Crystal  Symmetry  System  Functional  Remark  Result
CuGa4AlO8  F-43m  neutral hydrogen interstitial defect, 28-atom host supercell  DFT (PBEsol)  doubtful: a missing or small moment may come from starting with too little spin, or none  DOS within ~0.4 eV of EF 0.214 states/eV per atom
Hf3RhCo2  P4/mmm  -  r2SCAN meta-GGA  -  DOS within ~0.4 eV of EF 0.591 states/eV per atom; degree of spin polarisation around EF 39.30 %
ordered SnSi2.5Ge1.5C2  Cm  phosphorus atom occupying a germanium lattice site (next to 4 Si), 11.1% P doping  rev-vdW-DF2  -  DOS within ~0.4 eV of EF 0.197 states/eV per atom
Nb2Co12P7  P-6  neutral P vacancy (next to 7 Co and 2 Nb), 42-atom cell  DFT (PBEsol)  -  DOS within ~0.4 eV of EF 0.890 states/eV per atom; degree of spin polarisation around EF -14.24 %; total magnetization of the cell 9.953 μB; highest spin moment of any atom 0.869 μB